Calculated properties

Q: What does GGA-PBEsol give for VMoSi$_{3}$Ge (space group Cm) (biaxially strained by +1.5% in the (100) plane)?
A: The lowest zone-centre optic mode frequency (negative when imaginary) is 177.4 cm^-1.